formula, system, method, remark, result
the aqueous equilibrium [Ce(H3SiO4)(H2O)7]²⁺ ⇌ [Ce(H3SiO4)(OH)(H2O)6]⁺ + H⁺, "ligand, in any protonation state: silicate", r2SCAN-D4/SMD//B3LYP-D4 with no outer waters and a literature proton hydration energy, "the same calculation in ωB97M-V/SMD missed its lab check; the method's mean absolute error on like measurements is 4.0 log units; Ce's f orbital was held fixed, which can move it by several kJ/mol", acid dissociation constant (pKa) at 25 °C 9.3
gaseous IrOI2⁺, "singlet, cation of: diiodooxoiridium", ωB97X-D3(BJ), a ground state's spin is unsure, d(Ir–O) 1.628 angstrom; centre-to-ligand Ir–I distance 2.433 angstrom; bond angle ∠(I–Ir–I) 110 degrees; ∠I–Ir–O 125 degrees